First-principles data

compound  symmetry  functional  result
Fr$_2$RaNb$_2$O$_7$  C2/m, no. 12  r²SCAN+SOC  valence spin splitting 0.00 meV; valence spin splitting coefficient α 0.00 eV Å; conduction spin splitting 0.00 meV; conduction spin splitting coefficient α 0.00 eV Å
SrHgZnF$_6$  P-31c, no. 163  r²SCAN+SOC  valence spin splitting 0.00 meV; valence spin splitting coefficient α 0.00 eV Å; conduction spin splitting 0.00 meV; conduction spin splitting coefficient α 0.00 eV Å
Cs$_3$Rb$_2$KH$_6$  C2/m, no. 12  r²SCAN+SOC  valence spin splitting 0.00 meV; valence spin splitting coefficient α 0.00 eV Å; conduction spin splitting 0.00 meV; conduction spin splitting coefficient α 0.00 eV Å
FrRb4Au5  P4/mmm  r²SCAN+SOC  valence spin splitting 0.00 meV; valence spin splitting coefficient α 0.00 eV Å; conduction spin splitting 0.00 meV; conduction spin splitting coefficient α 0.00 eV Å
LiSnSbCl6  P312  r²SCAN+SOC  valence spin splitting 0.00 meV; valence spin splitting coefficient α 0.09 eV Å; conduction spin splitting 65 meV; conduction spin splitting coefficient α 0.77 eV Å
C24H16Cl2Cu2N2O2  P-1  r²SCAN+SOC  valence spin splitting 0.00 meV; valence spin splitting coefficient α 0.00 eV Å; conduction spin splitting 0.00 meV; conduction spin splitting coefficient α 0.00 eV Å
BaAgAs  P-6m2, no. 187  r²SCAN+SOC  valence spin splitting 0.00 meV; conduction spin splitting 0.00 meV
Ba$_3$Ge$_2$As$_4$  C2/c, no. 15  r²SCAN+SOC  valence spin splitting 0.00 meV; valence spin splitting coefficient α 0.00 eV Å; conduction spin splitting 0.00 meV; conduction spin splitting coefficient α 0.00 eV Å
ZrS$_2$IBr  P-1, no. 2  r²SCAN+SOC  valence spin splitting 0.00 meV; valence spin splitting coefficient α 0.00 eV Å; conduction spin splitting 0.00 meV; conduction spin splitting coefficient α 0.00 eV Å
Rb$_2$TeO$_4$  Ama2, no. 40  r²SCAN+SOC  valence spin splitting 1 meV; conduction spin splitting 0.00 meV
Ba$_8$Zr$_3$Sb$_4$O$_{24}$  I4/mmm, no. 139  r²SCAN+SOC  valence spin splitting 0.00 meV; valence spin splitting coefficient α 0.00 eV Å; conduction spin splitting 0.00 meV; conduction spin splitting coefficient α 0.00 eV Å
K$_2$HfCl$_2$F$_4$  C2/m, no. 12  r²SCAN+SOC  valence spin splitting 0.00 meV; valence spin splitting coefficient α 0.00 eV Å; conduction spin splitting 0.00 meV; conduction spin splitting coefficient α 0.00 eV Å
BiAuF$_8$  P2$_1$/m, no. 11  r²SCAN+SOC  valence spin splitting 0.00 meV; valence spin splitting coefficient α 0.00 eV Å; conduction spin splitting 0.00 meV; conduction spin splitting coefficient α 0.00 eV Å
HgS  Pmn21  r²SCAN+SOC  valence spin splitting 0.00 meV; conduction spin splitting 0.00 meV; conduction spin splitting coefficient α 0.11 eV Å
K$_2$AgPSe$_4$  Fddd, no. 70  r²SCAN+SOC  valence spin splitting 0.00 meV; valence spin splitting coefficient α 0.00 eV Å; conduction spin splitting 0.00 meV; conduction spin splitting coefficient α 0.00 eV Å
In$_2$P$_2$S$_6$  Pc, no. 7  r²SCAN+SOC  valence spin splitting 4 meV; valence spin splitting coefficient α 0.05 eV Å; conduction spin splitting 1 meV
Bi2In4S9  P21/m  r²SCAN+SOC  valence spin splitting 0.00 meV; valence spin splitting coefficient α 0.00 eV Å; conduction spin splitting 0.00 meV; conduction spin splitting coefficient α 0.00 eV Å
KPbSCl  R3m, no. 160  r²SCAN+SOC  valence spin splitting 22 meV; conduction spin splitting 72 meV; conduction spin splitting coefficient α 0.87 eV Å
K$_2$CaCd$_2$O$_4$  C2/m, no. 12  r²SCAN+SOC  valence spin splitting 0.00 meV; valence spin splitting coefficient α 0.00 eV Å; conduction spin splitting 0.00 meV; conduction spin splitting coefficient α 0.00 eV Å
NbBr$_2$Cl$_2$  Immm, no. 71  r²SCAN+SOC  valence spin splitting 0.00 meV; valence spin splitting coefficient α 0.00 eV Å; conduction spin splitting 0.00 meV; conduction spin splitting coefficient α 0.00 eV Å
TlIBr  I4/mmm, no. 139  r²SCAN+SOC  valence spin splitting 0.00 meV; valence spin splitting coefficient α 0.00 eV Å; conduction spin splitting 0.00 meV; conduction spin splitting coefficient α 0.00 eV Å
KCaLaCl$_6$  P-31c, no. 163  r²SCAN+SOC  valence spin splitting 0.00 meV; valence spin splitting coefficient α 0.00 eV Å; conduction spin splitting 0.00 meV; conduction spin splitting coefficient α 0.00 eV Å
C$_8$H$_8$O$_6$Zn  C2/c, no. 15  r²SCAN+SOC  valence spin splitting 0.00 meV; valence spin splitting coefficient α 0.00 eV Å; conduction spin splitting 0.00 meV; conduction spin splitting coefficient α 0.00 eV Å
CH$_3$Br  Cmc2$_1$, no. 36  r²SCAN+SOC  valence spin splitting 59 meV; conduction spin splitting 27 meV
C8H5FeNO2S  P21/m  r²SCAN+SOC  valence spin splitting 0.00 meV; valence spin splitting coefficient α 0.00 eV Å; conduction spin splitting 0.00 meV; conduction spin splitting coefficient α 0.00 eV Å
BaCO$_3$  R3m, no. 160  r²SCAN+SOC  valence spin splitting 0.00 meV; conduction spin splitting 0.00 meV
ordered LaI$_{2.5}$Cl$_{0.5}$  Pm, no. 6  r²SCAN+SOC  valence spin splitting 7 meV; valence spin splitting coefficient α 0.13 eV Å; conduction spin splitting 4 meV; conduction spin splitting coefficient α 0.06 eV Å
KSbOSe  Cc  r²SCAN+SOC  valence spin splitting 140 meV; conduction spin splitting 0.00 meV; conduction spin splitting coefficient α 0.19 eV Å
C6H9ClN2O6S  P21  r²SCAN+SOC  valence spin splitting 0.00 meV; conduction spin splitting 0.00 meV
Li$_4$Lu$_2$O$_5$  Cmmm, no. 65  r²SCAN+SOC  valence spin splitting 0.00 meV; valence spin splitting coefficient α 0.00 eV Å; conduction spin splitting 0.00 meV; conduction spin splitting coefficient α 0.00 eV Å
KNaHfS3  C2/m  r²SCAN+SOC  valence spin splitting 0.00 meV; valence spin splitting coefficient α 0.00 eV Å; conduction spin splitting 0.00 meV; conduction spin splitting coefficient α 0.00 eV Å
Ba$_3$TiAs$_4$  Pnma, no. 62  r²SCAN+SOC  valence spin splitting 0.00 meV; valence spin splitting coefficient α 0.00 eV Å; conduction spin splitting 0.00 meV; conduction spin splitting coefficient α 0.00 eV Å